## Ta3V2C5, slab cut parallel to the (100) plane, about 9 Å thick ({211} on the underlying cubic axes), with Hf for the outermost Ta
r2SCAN meta-GGA results
average DOS within approximately ±0.2 eV of the Fermi level: 0.465 states/eV per atom

## BaLaBi (I4/mmm), (100) surface, 7.4 Å film
DFT (PBEsol) results
average DOS within approximately ±0.2 eV of the Fermi level: 1.234 states/eV per atom

## TiTa4Nb5 (P4/mmm), (110) surface, 9.3 Å film
r²SCAN+SOC results
average DOS within approximately ±0.2 eV of the Fermi level: 1.397 states/eV per atom

## Mn3Sn, slab cut parallel to the (10-10) plane, about 9 Å thick, with Ge for the outermost Sn
HSE06 hybrid DFT results
average DOS within approximately ±0.2 eV of the Fermi level: 0.343 states/eV per atom
spin polarization ratio near the Fermi energy: -26.96 %
maximum site-projected spin moment: 3.837 μB

## PtCuAl4 (C2/m), (100) surface, 6.7 Å film
HSEsol results
average DOS within approximately ±0.2 eV of the Fermi level: 0.454 states/eV per atom

## MgTaN2 (I41/amd), (101) surface, 7.7 Å film
DFT (PBEsol) results
average DOS within approximately ±0.2 eV of the Fermi level: 0.164 states/eV per atom

## TiFeCoSn (F-43m), (110) surface, 4.2 Å film
DFT (PBEsol) results
average DOS within approximately ±0.2 eV of the Fermi level: 0.947 states/eV per atom
spin polarization ratio near the Fermi energy: -34.78 %
maximum site-projected spin moment: 0.375 μB

## RhCuSe4 (P2/m), (100) surface, 19.2 Å film
DFT (PBEsol) results
average DOS within approximately ±0.2 eV of the Fermi level: 0.348 states/eV per atom